DFT results

HLE16 gives GaTaO<sub>4</sub> (gallium tantalate) (I4<sub>1</sub>md) a hole mass (harmonic mean over directions) of 2.443 m_e.
DFT (r2SCAN) predicts that Cs<sub>3</sub>RbSe<sub>12</sub> (P1) has a hole mass (harmonic mean over directions) of 2.460 m_e and an energy of mixing from CsSe3 and RbSe3 in the P-1 structure of 0.895 meV/atom.